Simulation summary

* amorphous multicomponent oxide with In, Ga and Zn cations in a mole ratio of 3:1:1, O atom (bonded to 1 In, 2 Ga and 1 Zn at 1.92 to 2.20 Å), defect-free, melt-quenched sample 7: HSE06 on r2SCAN geometries (remark: such values missed their lab check; a learned potential made the glass) oxygen-17 quadrupolar coupling C_Q 3.63 MHz
* non-crystalline In-Zn oxide of metal composition In:Zn = 1:5, O atom (bonded to 4 Zn at 1.86 to 1.97 Å), defect-free, melt-quenched sample 6: DFT-r2SCAN (remark: such values missed their lab check; a learned potential made the glass) oxygen-17 quadrupolar coupling C_Q -1.98 MHz, asymmetry parameter of the nuclear quadrupole interaction 0.49
* amorphous In-Ga-Zn oxide (In:Ga:Zn = 2:3:1), O atom (bonded to 2 In and 1 Zn; 2.86 Å from the defect) at an O vacancy holding one H (charge -1; as H on metal; the missing O was bonded to 3 In; nearest metals In at 1.8 Å, In at 2.3 Å, In at 2.5 Å, Zn at 2.9 Å and Ga at 3.0 Å): DFT-r2SCAN (remark: such values missed their lab check; a learned potential made the glass; metals trap two of the electrons, and in HSE06 such forms are almost never as stable as charge +1) oxygen-17 quadrupolar coupling C_Q 6.21 MHz, asymmetry parameter of the nuclear quadrupole interaction 0.11
* non-crystalline In-Ga oxide of metal composition In:Ga = 1:5, O atom (neighbours Ga at 1.88 Å (which has 3 O), Ga at 1.92 Å (5 O), Ga at 1.93 Å (5 O); 2.91 Å from the defect) at an O vacancy with one H 2.8 Å away (charge -1; as H on metal; the missing O was bonded to 3 Ga; the metals nearest to the vacant site are Ga at 1.5 Å, Ga at 1.7 Å, Ga at 2.2 Å, Ga at 3.2 Å and Ga at 3.3 Å): HSE06 on r2SCAN geometries (remark: such values missed their lab check; a learned potential made the glass; metals trap two of the electrons, and in HSE06 such forms are almost never as stable as charge +1) oxygen-17 quadrupolar coupling C_Q 5.44 MHz, asymmetry parameter of the nuclear quadrupole interaction 0.09